## a-HfO2 (6.7 OH/nm²), reaction O-H* + ZrCp(NMe2)3 → O-Zr(C5H5)(NMe2)2* + HNMe2 (ZrCp(NMe2)3 = (cyclopentadienyl)tris(dimethylamido)zirconium) at a full inhibitor layer of butanethiol (bound by BuSH + OH* → C4H9S* + H2O; 3.3 per nm²), 1.19 nm² slab cell, gas phase at 10 Pa
transition-state theory on rev-vdW-DF2//r2SCAN+rVV10 results
remark: not checked against measurements; a surface atom is drawn up, over an unknown barrier; from a constrained structure, not a true saddle; one patch of a glass that a learned potential made; with estimated vibrations
log10 of the net turnover frequency in s⁻¹ at 150 °C, neglecting competing reactions: -17.8
log10 of the net turnover frequency in s⁻¹ at 250 °C, neglecting competing reactions: -15.4
log10 of the net turnover frequency in s⁻¹ at 350 °C, neglecting competing reactions: -13.8